Task: estimate the r2SCAN result for Fe2LiO3 in P21.
Answer: maximum local magnetic moment 3.41 μ_B, magnetization 0.00 T and energy of the lowest non-ferromagnetic order relative to the ferromagnetic state -219 meV per magnetic atom

Q: What does r2SCAN+rVV10 give for Cl6CuPd2 in C2/m?
A: The maximum local magnetic moment is 0.58 μ_B, the magnetization is 0.00 T and the energy of the lowest non-ferromagnetic order relative to the ferromagnetic state is -5 meV per magnetic atom.

Q: What does r2SCAN+U give for FeO9V3 in P6/mcc?
A: The maximum local magnetic moment is 4.02 μ_B, the magnetization is 0.00 T and the energy of the lowest non-ferromagnetic order relative to the ferromagnetic state is -2 meV per magnetic atom.

Q: What does r2SCAN+U give for Ba2MnO6Ti in Fm-3m?
A: The maximum local magnetic moment is 2.64 μ_B, the magnetization is 0.00 T and the energy of the lowest non-ferromagnetic order relative to the ferromagnetic state is -14 meV per magnetic atom.

Task: estimate the r2SCAN+rVV10 result for BaSrFe2O5 in I222.
Answer: maximum local magnetic moment 3.51 μ_B, magnetization 0.00 T and energy of the lowest non-ferromagnetic order relative to the ferromagnetic state -338.4 meV per magnetic atom

Q: What does PBE give for hexagonal Pt3U?
A: The maximum local magnetic moment is 1.42 μ_B, the magnetization is 0.25 T, the magnitude of the spin polarisation of the Fermi-level density of states is 71 % and the energy of the lowest non-ferromagnetic order relative to the ferromagnetic state is 13 meV per magnetic atom.
Experimentally, it has an ordered moment of 0.02 μB (for U, neutron diffraction).

Q: What does r2SCAN give for CaCuF7Na2 in Cmmm?
A: The maximum local magnetic moment is 1.16 μ_B, the magnetization is 0.00 T and the energy of the lowest non-ferromagnetic order relative to the ferromagnetic state is -195.4 meV per magnetic atom.

Q: What does r2SCAN+rVV10 give for PS3V in R-3?
A: The maximum local magnetic moment is 2.23 μ_B, the magnetization is 0.00 T and the energy of the lowest non-ferromagnetic order relative to the ferromagnetic state is -282 meV per magnetic atom.

Q: What does r2SCAN+rVV10 give for Ti3Fe4P8 in P-3m1?
A: The maximum local magnetic moment is 2.23 μ_B, the magnetization is 0.32 T, the magnitude of the spin polarisation of the Fermi-level density of states is 13 % and the energy of the lowest non-ferromagnetic order relative to the ferromagnetic state is -28 meV per magnetic atom.

Q: What does PBE give for BaCrSb3 in Cmcm?
A: The maximum local magnetic moment is 2.23 μ_B, the magnetization is 0.00 T, the magnitude of the spin polarisation of the Fermi-level density of states is 0.0 % and the energy of the lowest non-ferromagnetic order relative to the ferromagnetic state is -83 meV per magnetic atom.

Task: estimate the r2SCAN result for HfN2U in P42/mmc.
Answer: maximum local magnetic moment 1.35 μ_B, magnetization 0.40 T, magnitude of the spin polarisation of the Fermi-level density of states 40 % and energy of the lowest non-ferromagnetic order relative to the ferromagnetic state 25 meV per magnetic atom

Task: estimate the r2SCAN+rVV10 result for CrGeTi in P-62m.
Answer: maximum local magnetic moment 2.41 μ_B, magnetization 0.45 T, magnitude of the spin polarisation of the Fermi-level density of states 6 % and energy of the lowest non-ferromagnetic order relative to the ferromagnetic state 89 meV per magnetic atom

Task: estimate the r2SCAN+U result for LiSr2NiO6 in R-3m (remark: the magnetic order is undecided).
Answer: maximum local magnetic moment 0.49 μ_B, magnetization 0.31 T, magnitude of the spin polarisation of the Fermi-level density of states 100 % and energy of the lowest non-ferromagnetic order relative to the ferromagnetic state 6 meV per magnetic atom

Q: What does r2SCAN+U give for Ni2FeOF5 in P-421m?
A: The maximum local magnetic moment is 3.91 μ_B, the magnetization is 0.00 T and the energy of the lowest non-ferromagnetic order relative to the ferromagnetic state is -49 meV per magnetic atom.

Q: What does r2SCAN+U give for Cs2F6NiSn in Fm-3m?
A: The maximum local magnetic moment is 1.75 μ_B, the magnetization is 0.00 T and the energy of the lowest non-ferromagnetic order relative to the ferromagnetic state is -5 meV per magnetic atom.

Q: What does r2SCAN+U give for Cr2O5V in C2/c?
A: The maximum local magnetic moment is 2.36 μ_B, the magnetization is 0.00 T and the energy of the lowest non-ferromagnetic order relative to the ferromagnetic state is -40 meV per magnetic atom.